Simulation summary

## HfZrV2Si2 (I4mm)
vdW-DF-cx results
computed band gap: 0.00 eV